| compound | symmetry | functional | result |
|---|---|---|---|
| SrCdHf2O6 | R3 | r2SCAN+rVV10 | volumetric mass density 8.27 g/cc; signed distance to the hull of all other phases (positive above) 40 meV atom⁻¹; cohesive energy of the solid 6.62 eV atom⁻¹ |
| NbMnF6 | P-1, #2 | r2SCAN+U+rVV10 | heat of formation -3.13 eV atom⁻¹ |
| Pt5S4I2 | Immm, #71 | rev-vdW-DF2 | cell volume per atom 22.2 Å3/atom |
| ordered SnSe0.5S0.5 | P2_1/m, #11 | vdW-DF-cx | heat of formation -0.48 eV atom⁻¹ |